Simulation summary

Calculations on Ag3ClBr2 (P-6m2) with PET-OMat-S (machine-learned potential) yield a lowest optical phonon at the zone centre (negative if imaginary) of -28.52 cm⁻¹.
Calculations on Ba2CaAs2 (Cmc21) with MACE-MPA-0 (machine-learned potential) yield a lowest optical phonon at the zone centre (negative if imaginary) of 49.53 cm⁻¹.
Calculations on tetragonal KScTi$_2$O$_6$ (P4/mmm, no. 123) with DFT-PBE yield a lowest optical phonon at the zone centre (negative if imaginary) of -262.8 cm⁻¹.
With DFT-r2SCAN, we obtain for an isolated sheet of WPI (-3% biaxial strain in its plane) a lowest optical phonon at the zone centre (negative if imaginary) of 94.47 cm⁻¹.